Simulation summary

Task: estimate the LDA result for a neutral Rb vacancy (6-fold site) in Rb3RhF6 [#2] (30-atom supercell, elemental reference states) (remark: doubtful: it includes the strain energy of another functional's geometry).
Answer: ΔEf 4.04 eV

Task: estimate the r²SCAN result for a Ni-on-Si substitution in chalcopyrite CdSiAs2 (1 of 10 replaced).
Answer: a-axis length 5.882 Å, cell parameter along the c axis 11.03 Å, average distance from the dopant site to its 4 nearest neighbors 2.288 Å and change in average atomic volume -0.430 %

Q: What does HSE06 give for the (110) face of Ti3NSe [#63] (9.2 Å thick layer)?
A: The computed bandgap is 0.00 eV.

Task: estimate the optPBE-vdW result for the (001) surface of TlFeBr3 [Pnma] (15.1 Å film).
Answer: largest atomic spin magnetic moment 3.448 μB

Task: estimate the SG4 result for CoCu4Al5 [#12].
Answer: computed bandgap 0.00 eV

Task: estimate the r²SCAN result for a neutral Ag vacancy (site 1 of 4) in Sr3Ag8Sn [Cm] (36-atom cell, from the pure elements).
Answer: ΔEf 0.12 eV

Q: What does r²SCAN give for a Pd-on-Co substitution (site 2 of 2) in Co2NiCuAl4 [#25] (1 of 8 replaced)?
A: The a-axis length is 2.848 Å, the unit cell dimension b is 4.089 Å, the cell parameter along the c axis is 8.210 Å, the average distance from the dopant site to its 8 nearest neighbors is 2.539 Å and the change in average atomic volume is 1.644 %.

Task: estimate the HSE06 result for the (100) face of RbMgSb [#129] (12.1 Å thick layer).
Answer: ⟨dNN⟩ 3.125 Å, separation of the film's two opposite outermost atomic planes 10.10 Å and shortest interatomic contact 2.765 Å